DFT results

| Formula | Space group | System | Theory | Remark | Result |
|---|---|---|---|---|---|
| LiGeBO₄ | I4̄, #82 | Ge_B, in the growth that favours it most | r2SCAN with HSE06 band edges | - | defect formation energy at the valence band maximum (q = +1) -2.68 eV |
| β-zirconium nitride bromide | - | Al_Zr, in the growth that favours it most | r2SCAN+rVV10 with HSE06 band edges | further charges may be stable | defect formation energy at the valence band maximum (q = +3) 2.75 eV; defect formation energy at the valence band maximum (q = +1) 2.85 eV |